First-principles data

crystal	space group	case	theory	remark	result
GaPdY	#62	-	DFT (r2SCAN)	-	highest phonon energy ħω_max 26 meV
FeSc2TiO6	P1	-	r2SCAN+U and HSE06	signs depend on the cell's orientation	piezoelectric stress constant (e21) 0.26 C/m²; piezoelectric stress constant (e22) -0.35 C/m²; piezoelectric stress constant (e23) 0.07 C/m²; piezoelectric stress constant (e24) -0.04 C/m²; piezoelectric stress constant (e25) 0.02 C/m²; piezoelectric stress constant (e26) 0.04 C/m²
BaCu2SnSe4	Ama2	-	r2SCAN+rVV10	-	constant-volume specific heat capacity at 298 K 0.275 J g⁻¹ K⁻¹
dwornikite (NiSO₄·H₂O)	-	-	r2SCAN+U	without LO-TO splitting	ω_max(Γ) 3254 cm-1
Mg2Cu	Fddd	-	DFT (r2SCAN)	-	Δa/a (%) per 1% ΔV/V 0.34; axial strain εb (%) at a volume strain of 1% 0.34; relative change in cell parameter c (%) for a relative volume change of 1% 0.32
SnCa₂Te₃	#71	holes	r2SCAN with spin–orbit coupling	The undoped crystal's own electrons and holes change the coefficient by 10 μV/K or more up to 10¹⁸ per cm³ at 900 K, and the second set's often at heavier doping and lower temperature too. Those values hang on the gap, and on giving electrons and holes the same relaxation time. r2SCAN usually makes a gap too narrow. HSE06 gives these bands a gap of 1.51 eV	Seebeck coefficient at 600 K and a carrier concentration of 1e+18 cm⁻³ 666 μV/K; Seebeck coefficient at 600 K and a carrier concentration of 1e+19 cm⁻³ 468 μV/K; Seebeck coefficient at 600 K and a carrier concentration of 1e+20 cm⁻³ 272 μV/K; Seebeck coefficient at 600 K and a carrier concentration of 1e+21 cm⁻³ 68 μV/K
CaNa₂P₄O₁₂	#125	at 600 K	DFT (r2SCAN)	-	phonon thermal conductivity 1.7 W/mK; isotopically pure κph 1.7 W/mK; κL at 100 nm grain size 1.6 W/mK; lattice thermal diffusivity αL 0.58 mm²/s; constant-volume heat capacity 2.93 MJ/(m³ K); heat-capacity-weighted anharmonic linewidth-to-frequency ratio in percent 5.8
ferruccite (NaBF₄)	#63	-	DFT (r2SCAN)	-	B–F nearest-neighbor distance 1.40 angstrom; Na–F nearest-neighbor distance 2.28 angstrom
K₂CN₂	#12	-	DFT (r2SCAN)	-	electronic dielectric constant 2.62; ionic dielectric constant 3.77; refr. index 1.62; birefringence magnitude 0.265; below-bandgap Fresnel reflectance 0.056; electronic polarizability 7.50 Å³ per formula unit
Sr2Mg2As3	C2/m	-	r2SCAN with spin–orbit coupling	The undoped crystal's own electrons and holes change the coefficient by 10 μV/K or more up to 10¹⁸ per cm³ at 600 K and up to 10¹⁹ at 900 K, and the second set's often at heavier doping and lower temperature too. Those values hang on the gap, and on giving electrons and holes the same relaxation time. r2SCAN usually makes a gap too narrow. HSE06 gives these bands a gap of 1.00 eV	σ/τ in the direction of maximum conductivity at zero doping and T = 600 K 0.016 ×10¹⁸ per Ω m s; σ/τ in the direction of maximum conductivity at zero doping and T = 900 K 0.26 ×10¹⁸ per Ω m s; second-highest principal conductivity over scattering time at 600 K without doping 0.0073 ×10¹⁸ per Ω m s; second-highest principal conductivity over scattering time at 900 K without doping 0.098 ×10¹⁸ per Ω m s; undoped electrical conductivity over relaxation time along the third principal axis at 600 K 0.0015 ×10¹⁸ per Ω m s; undoped electrical conductivity over relaxation time along the third principal axis at 900 K 0.020 ×10¹⁸ per Ω m s
Ba₅B₃O₉CN	#20	-	DFT (r2SCAN)	-	Froehlich coupling parameter of the electron polaron 17.2; αh 7.94; averaged LO-phonon energy ELO 41 meV
BaAlBO₃F₂	#176	at 300 K	DFT (r2SCAN)	-	50% quantile of the κL-weighted phonon frequency distribution for a 100 nm grain size 84 cm-1; 90% quantile of the κL-weighted phonon frequency distribution for a 100 nm grain size 420 cm-1
MoTl₂O₄	#5	-	DFT (r2SCAN)	signs depend on the cell's orientation	electro-optic tensor element r61 -3.05 pm/V; electro-optic tensor element r22 1.68 pm/V; electro-optic tensor element r32 1.24 pm/V; electro-optic tensor element r43 -0.92 pm/V; electro-optic tensor element r12 -0.91 pm/V; electro-optic tensor element r63 -0.79 pm/V
Sc₄C₃	#220	-	hybrid DFT (HSE06)	-	electronic dielectric constant 13.6; refr. index 3.69; birefringence magnitude 0.000; below-bandgap Fresnel reflectance 0.329; electronic polarizability 18.0 Å³ per formula unit
Cd2OS	I-42d	at 300 K	DFT (r2SCAN)	-	κL along a 5.4 W/mK; κ_lat (b axis) 5.4 W/mK; phonon thermal conductivity parallel to c 4.9 W/mK
Al₅P₃S₃	#25	-	DFT (r2SCAN)	-	total (electronic + ionic) dielectric constant 8.3